According to r2SCAN+rVV10, lone V atom on a substrate-free pristine 1T-HfS2 single layer (remark: this method missed its lab check; the saddle is unconfirmed; an electronic state is unsure; may not be converged) has a ΔE_TS for atom permeation, referenced to the gas-phase atom of -0.39 eV and an E_f of the penetration transition state (μ_V = bulk V) of 4.52 eV.

According to r2SCAN+rVV10, isolated W atom on defective free-standing ML 1H-MoS2 (one V_S, upper S sublayer) (remark: this method missed its lab check) has a ΔE_TS for atom permeation, referenced to the gas-phase atom of -1.60 eV, an E_f of the penetration transition state (μ_W = bulk W) of 6.76 eV and an energy at the top of the pass-through path measured from the adatom state on the pristine monolayer of 0.33 eV.

According to r2SCAN+rVV10, single rhenium adatom on suspended monolayer GaS without defects (remark: this method missed its lab check; may not be converged; a second code binds it more weakly; the highest hop lies on one face, not in the crossing) has a ΔE_TS for atom permeation, referenced to the gas-phase atom of -0.28 eV.

According to RPBE-D3(0) on r2SCAN+rVV10 geometries, Br/graphene (single atom, free-standing sheet, C₆-ring vacancy with its 6 edge atoms replaced by N) (remark: r2SCAN+rVV10 missed the one such barrier measured; may not be converged; partly strain, at r2SCAN+rVV10's lattice constant) has an energy at the permeation saddle point (free-atom limit taken as zero) of 0.25 eV and an energy relative to ½ Br2 (at the transition state for passing through) of 1.36 eV.

At the r2SCAN+rVV10 level, lone Cu atom on a substrate-free pristine 1T-ZrS2 single layer (remark: this method missed its lab check; may not be converged) shows a ΔE_TS for atom permeation, referenced to the gas-phase atom of -0.65 eV and an E_f of the penetration transition state (μ_Cu = bulk Cu) of 3.49 eV.

According to r2SCAN+rVV10, single W atom on freestanding 1T-HfSe2 monolayer with two Se vacancies at nearest sites on opposite faces (remark: this method missed its lab check; may not be converged; includes a lasting relaxation of the sheet; the empty opening is metastable) has a ΔE_TS for atom permeation, referenced to the gas-phase atom of -4.13 eV, an E_f of the penetration transition state (μ_W = bulk W) of 4.23 eV and an energy at the top of the pass-through path measured from the adatom state on the pristine monolayer of -0.11 eV.

According to r2SCAN+rVV10, one palladium adatom on free-standing graphene bearing a Stone-Wales defect (remark: this method missed its lab check; the highest hop lies on one face, not in the crossing) has a ΔE_TS for atom permeation, referenced to the gas-phase atom of 2.58 eV, an E_f of the penetration transition state (μ_Pd = bulk Pd) of 7.02 eV and an energy at the top of the pass-through path measured from the adatom state on the pristine monolayer of 4.10 eV.

At the rev-vdW-DF2 on r2SCAN+rVV10 geometries level, one Hf atom on free-standing pristine monolayer GaS (remark: the same calculation in r2SCAN+rVV10 missed its lab check; may not be converged; the highest hop lies on one face, not in the crossing) shows a ΔE_TS for atom permeation, referenced to the gas-phase atom of -1.12 eV.

According to r2SCAN+rVV10, one Ru atom on suspended graphene with a H-saturated double vacancy, each of its 4 edge atoms bearing one H (remark: this method missed its lab check) has a ΔE_TS for atom permeation, referenced to the gas-phase atom of -1.96 eV, an E_f of the penetration transition state (μ_Ru = bulk Ru) of 4.71 eV and an energy at the top of the pass-through path measured from the adatom state on the pristine monolayer of -0.52 eV.

At the r2SCAN+rVV10 level, single Ta atom on freestanding 1T-PtSe2 monolayer with two Se vacancies at nearest sites on opposite faces (remark: this method missed its lab check; may not be converged) shows a ΔE_TS for atom permeation, referenced to the gas-phase atom of -7.51 eV and an E_f of the penetration transition state (μ_Ta = bulk Ta) of 0.79 eV.

According to r2SCAN+rVV10, isolated Re atom on defective free-standing ML 1H-MoS2 (one V_S, upper S sublayer) (remark: this method missed its lab check; a second code binds it more weakly) has a ΔE_TS for atom permeation, referenced to the gas-phase atom of -1.22 eV.

At the rev-vdW-DF2 on r2SCAN+rVV10 geometries level, one Nb atom on free-standing pristine monolayer 1H-MoSe2 (remark: the same calculation in r2SCAN+rVV10 missed its lab check) shows a ΔE_TS for atom permeation, referenced to the gas-phase atom of -2.10 eV.